compound  symmetry  method  remark  formation energy [eV per atom]  observed
Zn6AuNiRh4  I4/mmm, no. 139  MACE-MPA-0 (machine-learned potential)  -  -0.35  -
PtZr3Hf3Sb2  P-62m, no. 189  MS0  -  -0.82  -
Fe5Pt4Ni  P4/mmm  PET-OMat-S (machine-learned potential)  -  -0.19  -
NbOCl2  C2/m  rev-vdW-DF2  -  -2.01  NbOCl2 (C2): formation enthalpy = -185.1 kcal/mol, or -2.007 eV/atom (298 K)
Sn2Ge2SSe3  I4/mmm, no. 139  PBEsol  -  -0.31  -
MgS2O7  P-1, no. 2  PBEsol  -  -1.79  -
Ag5F4Br  I4/m  PET-MAD-S 1.6 (machine-learned potential)  -  -1.04  -
NiFe2  Cmcm, no. 63  LDA  -  0.03  -
Re3MoS4Te4  R3m  MACE-MPA-0 (machine-learned potential)  -  -0.47  -
Sn2AlPd9  P4/mmm, no. 123  r²SCAN  -  -0.53  -
LaIrCoO6  P312  GAM  -  -1.22  -
ReWS2Se2  P3m1, no. 156  mBEEF  doubtful: it includes the strain energy of another functional's geometry  -0.31  -
PbSnLi8O8  Amm2, no. 38  HSE06  -  -1.80  -
RuK2H6  P-3m1, no. 164  PBEsol  -  -0.01  -
SnAu2Ag5Sb  Imm2, no. 44  OFR2  -  0.06  -
MoTa2Ti  P4_2/mmc, no. 131  PET-MAD-S 1.6 (machine-learned potential)  -  -0.10  -